First-principles data

We ran RPBE//r2SCAN+rVV10 on the reaction OH(surface) + HF(g) → F(surface) + H2O(g) on Ge(100)-(2×1) with one OH and one H on each dimer, all OH on the same side of the dimer row, after replacing 1.6 OH per nm² by F (1.28 nm² cell) (remark: r2SCAN+rVV10 missed its lab check on metals) and found that its mean reaction energy (from zero up to this coverage) is -0.32 eV and its mean reaction energy (from 0.8 per nm² up to this coverage) is -0.31 eV.
We ran HSE06//r2SCAN+rVV10 on the reaction HBr(g) → HBr(surface, split or whole) on rearranged form of bare monoclinic ZrO2(001), after adsorbing 11.2 HBr per nm² (1.07 nm² cell) (remark: not checked against measurements; a rebuilt layer, which a real surface needn't reach) and found that its mean reaction energy (from zero up to this coverage) is -0.97 eV and its mean reaction energy (from 8.4 per nm² up to this coverage) is -0.56 eV.